Computed values

SnGeSe3S, sheet by PET-OMat-S (machine-learned potential) => mixing energy relative to isostructural SnGeSe$_4$ and SnGeS$_4$ sheets 1.402 meV/atom